Simulation summary

DD-RSH-CAM+SOC run on Cs2O2S2W [C2/c], (001) biaxial strain, ε = -0.75% finished: calculated direct band gap = 5.217 eV
PET-OMat-S (machine-learned potential) run on AlBaCuPd [R3m] finished: average volume per atom = 24.5 Å3/atom
DFT-HSE06 run on KPS3 [Immm] finished: calculated Eg = 2.74 eV
PET-OMAD-S (machine-learned potential) run on Bi4P2SSe3 [Cm] finished: Debye temperature derived from elastic moduli = 179.4 K